* Mo(110) (clean surface), reaction Ru(tmm)(CO)3 → C7H5O3Ru* + H* (by C-H scission; Ru(tmm)(CO)3 = tricarbonyl(trimethylenemethane)ruthenium) at a full inhibitor layer of acetic acid (bound by AcOH → C2H3O* + O* + ½ H2; 3.9 per nm²), less one molecule per cell,, cell footprint 1.54 nm²: optB88-vdW//r2SCAN+rVV10 (remark: not checked against measurements; no path to this product was searched) ΔE_rxn (separated reactants → adsorbed products) -0.43 eV
* the aqueous cleavage of the Si-O bond of Si(OH)2-O in the ring Si(OH)2O(Si(OH)2O)2 (a cluster model of strained SiO2) by acid hydrolysis with H3O⁺, 3 further explicit waters, etchant at 1 mol/L, associative path: ωB97M-V/SMD//B3LYP-D4 (remark: this method missed its lab check; probably too high, as the hydronium must stay beside the bond) gas-phase electronic contribution to the activation free energy at 25 °C -61.2 kJ mol⁻¹, continuum solvation contribution to ΔG‡ at 25 °C 73.1 kJ mol⁻¹, ΔZPVE term in ΔG‡ (25 °C) 13.5 kJ mol⁻¹, thermal enthalpy contribution to ΔG‡ at 25 °C -6.6 kJ mol⁻¹, entropic contribution (−TΔS‡) to the Gibbs free energy of activation at 25 °C 69.5 kJ mol⁻¹
* 4H-SiC (P63mc), vacancy of C next to a vacancy of Si, on the hexagonal site of C and the quasi-cubic site of Si, net spin 0 μB at charge -2 and 1 μB at charge -3: HISS (remark: such values missed their lab check) vertical electron photoionization energy of the defect in charge state -3 0.86 eV, vertical emission energy for recombination of a valence band hole with the defect in charge state -3 2.83 eV
* a (110) superlattice of perovskite SrTiO3 and BaTiO3, 1 and 3 cation planes in turn, stress-free, space group Pm, pseudocubic axes a ≤ b: LDA (remark: the same calculation in r2SCAN+rVV10 missed its lab check; the cell is polar, so this may be a frozen ferroelectric's response; omits the quantum motion that keeps real SrTiO3 non-polar) a-axis soft-mode frequency 118 cm^-1, soft TO mode frequency for E ∥ b 118 cm^-1, frequency of the c-polarised soft phonon 83 cm^-1, fraction of the a-axis ionic permittivity due to the soft mode 0.11, soft-mode dielectric strength normalised to the sum over all polar phonons (E ∥ b) 0.11, fraction of the c-axis ionic permittivity due to the soft mode 0.15